DFT results

the gas-phase ion-pair formation e⁻ + MoFCl → MoCl⁺ + F⁻ + e⁻
functional: PBE0-D3(BJ)//ωB97X-D3(BJ)
remark: not checked against measurements
thermochemical threshold energy at 0 K: 9.88 eV

amorphous Si3N4 slab terminated by NH2 (4.3 nm⁻²) and NH (4.3 nm⁻²), C atom (bonded to 2 H, C and Ga; one of 3 alike) of intact adsorbed GaEt3, coverage 0.86 per nm²
functional: HSE06 ΔSCF on r²SCAN+rVV10 geometries
remark: its lab check passed, but had no case like this; one small patch, and a learned potential made the glass; the surface is metastable, as it has a lower form
core-level C 1s binding energy (from the vacuum level of the adsorbate-free surface, calibrated to one measured line): 287.35 eV

Cl3Hf (P6_3/mcm)
functional: RPBE//rev-vdW-DF2
remark: not checked against measurements; has imaginary modes; open d shells are described poorly without a U
harmonic enthalpy of formation at 298 K (from solid Hf and Cl2 gas at 1 bar): -1.591 eV/atom

hydroxylated monoclinic HfO2(001), with 7.6 bridging OH per nm², after adsorbing 1.9 HF per nm², 1.05 nm² cell
functional: r²SCAN+rVV10
mean Bader charge (added H bonded to 1 O): 0.61 e
mean H-O bond length (added H bonded to 1 O): 0.963 Å

amorphous GaZnO_x (Ga/Zn = 1/2), O atom (bonded to 1 Ga and 3 Zn at 1.90 to 2.24 Å), defect-free, quenched sample 2
functional: LAK on r²SCAN geometries
remark: such values missed their lab check; a learned potential made the glass
quadrupole coupling C_Q of ¹⁷O: -2.44 MHz

amorphous In-Zn oxide (In:Zn = 1:1), O atom (bonded to 2 In and 1 Zn; 3.22 Å from the defect) at an O vacancy (charge +2; the missing O was bonded to 2 In and 2 Zn; nearest metals Zn at 2.1 Å, In at 2.3 Å, In at 2.5 Å, Zn at 3.0 Å and Zn at 3.1 Å)
functional: r2SCAN meta-GGA
remark: not checked against measurements; a learned potential made the glass; without the cell's charged background, about 0.2 eV higher per unit of positive charge; with the core hole its sign may differ
initial-state O 1s binding-energy shift (relative to its element's mean in the defect-free film): -0.23 eV
initial-state O 1s binding-energy shift (relative to the same atom without the defect): 0.12 eV

reaction OsOF3⁺(g) → OsOF2(g) + F⁺(g)
functional: ωB97M-V//ωB97X-D3(BJ)
remark: not checked against measurements
dissociation energy at 0 K: 10.24 eV

reaction MoCp2Cl2* + AlH2* → MoCp2Cl* + AlH2Cl* on Mo(110)
functional: harmonic transition-state theory on rev-vdW-DF2
remark: this method missed its lab check on barriers; the path may rise further; the barrier may be far too high, as the path may not begin at the reactant's lowest pose; only an estimate, as no saddle converged
log10 of the forward rate constant in s⁻¹ (200 °C, per site at unit coverages): 2.5
log10 of the forward rate constant in s⁻¹ (300 °C, per site at unit coverages): 4.2
log10 of the forward rate constant in s⁻¹ (400 °C, per site at unit coverages): 5.4
log10 of the backward rate constant in s⁻¹ (300 °C, per site at unit coverages): -22.2